hydroxylated α-cristobalite SiO₂(101) (single silanols, 4.9 OH/nm²), reaction O-SiCl3* + H2 → O-SiHCl2* + HCl (co-reactant's ligand exchange; following O-H* + SiCl4 → O-SiCl3* + HCl; the grafted Si is bonded to one O of the surface), cell area 1.63 nm² | r2SCAN+rVV10 | H-Cl distance at the transition state (a bond that the reaction forms): 1.83 Å | Si-H distance at the transition state (a bond that the reaction forms): 1.72 Å | H-H distance at the transition state (a bond that the reaction breaks): 0.86 Å | Si-Cl distance at the transition state (a bond that the reaction breaks): 2.60 Å | lower bound on the transition state's imaginary frequency: 547 cm-1